Computed values

Calculations on ZrRu<sub>17</sub> in C2/m (mid pair) with GFN1-xTB (tight binding) yield a defect–defect interaction energy (negative if attractive) of -0.323 eV.

Calculations on ScAg<sub>5</sub>O<sub>9</sub> in P1 (short dopant–dopant distance) with optB88-vdW (remark: doubtful: it includes the strain energy of another functional's geometry) yield a defect–defect interaction energy (negative if attractive) of -0.219 eV.

Calculations on Ta<sub>2</sub>Mo<sub>2</sub>Si<sub>2</sub>BC<sub>5</sub> in Cm (short dopant–dopant distance) with HSE (remark: doubtful: it includes the strain energy of another functional's geometry) yield a defect–defect interaction energy (negative if attractive) of -6.136 eV.

With DFT-LDA, we obtain for Ge<sub>7</sub>SbSi<sub>16</sub> in C2/m (short dopant–dopant distance) (remark: doubtful: it includes the strain energy of another functional's geometry) a defect–defect interaction energy (negative if attractive) of 0.254 eV.

With HSE, we obtain for Ti<sub>4</sub>Ta<sub>4</sub>C<sub>7</sub>N in C2/m (short dopant–dopant distance) (remark: doubtful: it includes the strain energy of another functional's geometry) a defect–defect interaction energy (negative if attractive) of 0.131 eV.

Calculations on CdIn<sub>5</sub>Al<sub>2</sub>Sb<sub>8</sub> in I-4 (widely separated impurity pair) with r²SCAN (remark: doubtful) yield a defect–defect interaction energy (negative if attractive) of 0.114 eV.

Calculations on La<sub>6</sub>Pd<sub>12</sub>PtZn<sub>4</sub> in Amm2 (short dopant–dopant distance) with PET-OMAD-S (machine-learned potential) yield a defect–defect interaction energy (negative if attractive) of 0.450 eV.

With r²SCAN, we obtain for LaY<sub>5</sub>Ta<sub>2</sub>O<sub>14</sub> in C2/m (widely separated impurity pair) a defect–defect interaction energy (negative if attractive) of -0.031 eV.

With r2SCAN+SOC, we obtain for Nb<sub>10</sub>LiGa<sub>7</sub> in Cm (short dopant–dopant distance) (remark: doubtful: it includes the strain energy of another functional's geometry) a defect–defect interaction energy (negative if attractive) of -1.015 eV.

Calculations on Sc<sub>4</sub>In<sub>2</sub>Al<sub>2</sub>ON<sub>7</sub> in Cm (short dopant–dopant distance) with r²SCAN (remark: doubtful) yield a defect–defect interaction energy (negative if attractive) of 0.367 eV.

Calculations on Hf9Zr13Ta2N24 in P31m (close pair) with r2SCAN+SOC (remark: doubtful: it includes the strain energy of another functional's geometry) yield a defect–defect interaction energy (negative if attractive) of 0.056 eV.

With r2SCAN+D3(BJ), we obtain for Ta<sub>5</sub>CdS<sub>12</sub> in P31m (mid pair) (remark: doubtful: the cells may differ in a second way, such as a distortion that only some of them made, so their differences needn't come from the stated change) a defect–defect interaction energy (negative if attractive) of -0.980 eV.

Calculations on Ta4B7P in Cmmm (close pair) with HISS (remark: doubtful: it includes the strain energy of another functional's geometry) yield a defect–defect interaction energy (negative if attractive) of -0.346 eV.

With PBEsol+D3, we obtain for BGe5N8 in P1 (far pair) (remark: doubtful: it includes the strain energy of another functional's geometry) a defect–defect interaction energy (negative if attractive) of -0.140 eV.

With rev-vdW-DF2, we obtain for Zr<sub>7</sub>TiCo<sub>4</sub> in Imma (widely separated impurity pair) (remark: doubtful: it includes the strain energy of another functional's geometry) a defect–defect interaction energy (negative if attractive) of 0.076 eV.

With PET-OMat-S (machine-learned potential), we obtain for W<sub>8</sub>Ge<sub>2</sub>GaSi<sub>13</sub> in Cm (mid pair) (remark: doubtful: the cells may differ in a second way, such as a distortion that only some of them made, so their differences needn't come from the stated change) a defect–defect interaction energy (negative if attractive) of 0.160 eV.

With GGA-PBEsol, we obtain for NaGa5S9 in P1 (far pair) (remark: doubtful) a defect–defect interaction energy (negative if attractive) of 0.976 eV.

Calculations on Mg<sub>2</sub>GaHg<sub>5</sub>Te<sub>8</sub> in I-42m (widely separated impurity pair) with r2SCAN+D4 (remark: doubtful: it includes the strain energy of another functional's geometry) yield a defect–defect interaction energy (negative if attractive) of 0.554 eV.

With HSE, we obtain for Li<sub>2</sub>Ni<sub>13</sub>Au<sub>5</sub> in C2/m (mid pair) (remark: doubtful: it includes the strain energy of another functional's geometry) a defect–defect interaction energy (negative if attractive) of 3.035 eV.

Calculations on Pt<sub>6</sub>Te<sub>7</sub>I in Pm (mid pair) with HSE (remark: doubtful: it includes the strain energy of another functional's geometry) yield a defect–defect interaction energy (negative if attractive) of 0.021 eV.

With r²SCAN, we obtain for Pd<sub>7</sub>SiAl<sub>8</sub> in Fd-3m (widely separated impurity pair) (remark: doubtful) a defect–defect interaction energy (negative if attractive) of 0.498 eV.

With HSE, we obtain for Pd<sub>7</sub>PtGe<sub>4</sub>Si<sub>4</sub> in Fmm2 (mid pair) (remark: doubtful: it includes the strain energy of another functional's geometry) a defect–defect interaction energy (negative if attractive) of 0.014 eV.

Calculations on Mg<sub>2</sub>Zn<sub>4</sub>S<sub>5</sub>N in Pc (widely separated impurity pair) with PET-MAD-S 1.6 (machine-learned potential) yield a defect–defect interaction energy (negative if attractive) of 0.171 eV.

With r2SCAN+SOC, we obtain for PtAu<sub>5</sub>Zn<sub>2</sub> in Pm (short dopant–dopant distance) (remark: doubtful: it includes the strain energy of another functional's geometry) a defect–defect interaction energy (negative if attractive) of -0.125 eV.

Calculations on Ba7ZrCa4Au4 in Fmm2 (close pair) with HSE (remark: doubtful: it includes the strain energy of another functional's geometry) yield a defect–defect interaction energy (negative if attractive) of -0.206 eV.

Calculations on InGa<sub>5</sub>AlSb<sub>7</sub> in Cm (widely separated impurity pair) with CAM-B3LYP+SOC (remark: doubtful: it includes the strain energy of another functional's geometry) yield a defect–defect interaction energy (negative if attractive) of -0.021 eV.

With r2SCAN+SOC, we obtain for CuMo<sub>7</sub>N<sub>8</sub> in Aem2 (mid pair) (remark: doubtful: it includes the strain energy of another functional's geometry) a defect–defect interaction energy (negative if attractive) of -0.223 eV.

With PET-OMat-S (machine-learned potential), we obtain for W<sub>2</sub>Ni<sub>5</sub>Pt in C2 (mid pair) a defect–defect interaction energy (negative if attractive) of -0.385 eV.

Calculations on Cu<sub>4</sub>Hg<sub>2</sub>Sn<sub>2</sub>Te<sub>7</sub>I in Cm (widely separated impurity pair) with DFT-LDA (remark: doubtful: it includes the strain energy of another functional's geometry) yield a defect–defect interaction energy (negative if attractive) of -0.060 eV.

With PET-OMAD-S (machine-learned potential), we obtain for Pt<sub>4</sub>Ag<sub>2</sub>Se<sub>7</sub>S in P1 (mid pair) a defect–defect interaction energy (negative if attractive) of -0.003 eV.

Calculations on Mg<sub>4</sub>Sc<sub>4</sub>Sn<sub>4</sub>PN<sub>11</sub> in P1 (mid pair) with PET-OMAD-S (machine-learned potential) yield a defect–defect interaction energy (negative if attractive) of -0.254 eV.

Calculations on Ge23Se in P1 (middle pair) with DFT-LDA (remark: doubtful: it includes the strain energy of another functional's geometry) yield a defect–defect interaction energy (negative if attractive) of -0.345 eV.